DFT results

formula & symmetry & method & result \\
\hline
Sb$_2$SnZr$_6$ & P$\bar{6}$2m & r²SCAN & average partial charge on zirconium by Bader partitioning 0.96 e; average partial charge on tin by Bader partitioning -2.01 e; average partial charge on antimony by Bader partitioning -1.89 e \\
Bi$_3$Sc$_3$Zr$_2$ & P6$_3$/mcm & r²SCAN & average partial charge on scandium by Bader partitioning 1.30 e; average partial charge on zirconium by Bader partitioning 0.84 e; average partial charge on bismuth by Bader partitioning -1.86 e \\
AlLaMg & P$\bar{6}$2m & r²SCAN & average partial charge on lanthanum by Bader partitioning 1.17 e; average partial charge on magnesium by Bader partitioning 1.23 e; average partial charge on aluminum by Bader partitioning -2.40 e \\
SSe$_7$Y$_4$ & P1 & r²SCAN & average partial charge on yttrium by Bader partitioning 1.97 e; average partial charge on selenium by Bader partitioning -0.93 e; average partial charge on sulfur by Bader partitioning -1.37 e \\
Rb2PtAs2S6 & P-3 & r²SCAN+rVV10 & average partial charge on rubidium by Bader partitioning 0.82 e; average partial charge on platinum by Bader partitioning 0.58 e; average partial charge on arsenic by Bader partitioning 0.82 e; average partial charge on sulfur by Bader partitioning -0.64 e \\
Ag$_5$Sc$_6$Sn & Immm & r²SCAN & average partial charge on scandium by Bader partitioning 1.53 e; average partial charge on silver by Bader partitioning -1.51 e; average partial charge on tin by Bader partitioning -1.61 e \\
HfPd5In2 & I4/mmm & r²SCAN & average partial charge on hafnium by Bader partitioning 1.84 e; average partial charge on palladium by Bader partitioning -0.58 e; average partial charge on indium by Bader partitioning 0.52 e \\
CaCuIn & Pnma & r²SCAN & average partial charge on calcium by Bader partitioning 1.35 e; average partial charge on copper by Bader partitioning -0.84 e; average partial charge on indium by Bader partitioning -0.52 e \\
Nd$_5$P$_{12}$Ru$_{19}$ & P$\bar{6}$2m & r²SCAN & average partial charge on neodymium by Bader partitioning 1.59 e; average partial charge on ruthenium by Bader partitioning -0.15 e; average partial charge on phosphorus by Bader partitioning -0.42 e \\
CoNi$_5$Sc$_6$ & Cmmm & r²SCAN & average partial charge on scandium by Bader partitioning 1.48 e; average partial charge on cobalt by Bader partitioning -1.37 e; average partial charge on nickel by Bader partitioning -1.50 e \\
GaIrZr & P$\bar{6}$2m & r²SCAN & average partial charge on zirconium by Bader partitioning 1.72 e; average partial charge on iridium by Bader partitioning -1.85 e; average partial charge on gallium by Bader partitioning 0.13 e \\
ScGa & P4/mmm & r²SCAN & average partial charge on scandium by Bader partitioning 1.34 e; average partial charge on gallium by Bader partitioning -1.34 e \\
PtSi & R-3m & r²SCAN & average partial charge on platinum by Bader partitioning -1.66 e; average partial charge on silicon by Bader partitioning 1.66 e \\
Na2Mg3Cl8 & R-3m & r²SCAN & average partial charge on sodium by Bader partitioning 0.89 e; average partial charge on magnesium by Bader partitioning 1.74 e; average partial charge on chlorine by Bader partitioning -0.88 e \\
Ca$_2$NaPuS$_4$ & P2/m & r²SCAN & average partial charge on sodium by Bader partitioning 0.86 e; average partial charge on calcium by Bader partitioning 1.52 e; average partial charge on plutonium by Bader partitioning 1.83 e; average partial charge on sulfur by Bader partitioning -1.43 e \\
BaS$_{16}$Ti$_{12}$ & Cm & r²SCAN & average partial charge on barium by Bader partitioning 1.62 e; average partial charge on titanium by Bader partitioning 1.58 e; average partial charge on sulfur by Bader partitioning -1.29 e \\
NbNi$_6$Sb & Pmm2 & r²SCAN & average partial charge on niobium by Bader partitioning 1.26 e; average partial charge on nickel by Bader partitioning -0.27 e; average partial charge on antimony by Bader partitioning 0.33 e \\
CoCr$_4$Te$_8$ & P$\bar{3}$m1 & r²SCAN & average partial charge on cobalt by Bader partitioning 0.23 e; average partial charge on chromium by Bader partitioning 0.98 e; average partial charge on tellurium by Bader partitioning -0.52 e \\
C$_5$H$_3$BrO$_2$ & Pna2$_1$ & r²SCAN+rVV10 & average partial charge on carbon by Bader partitioning 0.40 e; average partial charge on hydrogen by Bader partitioning 0.13 e; average partial charge on oxygen by Bader partitioning -1.19 e; average partial charge on bromine by Bader partitioning -0.05 e \\
F$_8$H$_2$IrNa$_2$ & C2/m & r²SCAN & average partial charge on sodium by Bader partitioning 0.92 e; average partial charge on iridium by Bader partitioning 2.17 e; average partial charge on hydrogen by Bader partitioning 0.76 e; average partial charge on fluorine by Bader partitioning -0.69 e \\
Nb$_3$S$_6$Ta & P6$_3$22 & r²SCAN & average partial charge on tantalum by Bader partitioning 1.74 e; average partial charge on niobium by Bader partitioning 1.50 e; average partial charge on sulfur by Bader partitioning -1.04 e \\
C$_{14}$H$_{14}$O$_2$S$_2$ & P$\bar{1}$ & r²SCAN+rVV10 & average partial charge on carbon by Bader partitioning 0.09 e; average partial charge on hydrogen by Bader partitioning 0.06 e; average partial charge on oxygen by Bader partitioning -1.16 e; average partial charge on sulfur by Bader partitioning 0.09 e \\
NaGdCu6O8 & Pm-3 & r²SCAN+U & average partial charge on sodium by Bader partitioning 0.88 e; average partial charge on gadolinium by Bader partitioning 2.12 e; average partial charge on copper by Bader partitioning 1.06 e; average partial charge on oxygen by Bader partitioning -1.17 e \\
NiSr$_2$Zn$_7$ & P$\bar{4}$m2 & r²SCAN & average partial charge on strontium by Bader partitioning 1.38 e; average partial charge on nickel by Bader partitioning -0.50 e; average partial charge on zinc by Bader partitioning -0.32 e \\
MgO$_6$SnTe & P$\bar{3}$1c & r²SCAN & average partial charge on magnesium by Bader partitioning 1.76 e; average partial charge on tin by Bader partitioning 2.65 e; average partial charge on tellurium by Bader partitioning 3.47 e; average partial charge on oxygen by Bader partitioning -1.31 e \\
F$_5$PdZn & C2/c & r²SCAN & average partial charge on zinc by Bader partitioning 1.52 e; average partial charge on palladium by Bader partitioning 1.62 e; average partial charge on fluorine by Bader partitioning -0.63 e \\
CuLa$_2$Pd$_6$ & C2/m & r²SCAN & average partial charge on lanthanum by Bader partitioning 1.57 e; average partial charge on palladium by Bader partitioning -0.52 e; average partial charge on copper by Bader partitioning -0.02 e \\
Rb2ZrTe3O12 & R-3m & r²SCAN & average partial charge on rubidium by Bader partitioning 0.92 e; average partial charge on zirconium by Bader partitioning 2.74 e; average partial charge on tellurium by Bader partitioning 3.52 e; average partial charge on oxygen by Bader partitioning -1.26 e \\
Ti6Nb2Pd & P-1 & r²SCAN & average partial charge on titanium by Bader partitioning 0.62 e; average partial charge on niobium by Bader partitioning -0.94 e; average partial charge on palladium by Bader partitioning -1.85 e \\
K2RaBr6 & P-1 & r²SCAN+rVV10 & average partial charge on potassium by Bader partitioning 0.85 e; average partial charge on radium by Bader partitioning 1.60 e; average partial charge on bromine by Bader partitioning -0.55 e \\
FeMnZr$_2$ & Fm$\bar{3}$m & r²SCAN & average partial charge on zirconium by Bader partitioning 1.08 e; average partial charge on manganese by Bader partitioning -0.92 e; average partial charge on iron by Bader partitioning -1.25 e \\
I$_6$In$_2$K$_3$Rb & C2/m & r²SCAN+rVV10 & average partial charge on rubidium by Bader partitioning 0.81 e; average partial charge on potassium by Bader partitioning 0.82 e; average partial charge on indium by Bader partitioning 0.64 e; average partial charge on iodine by Bader partitioning -0.76 e \\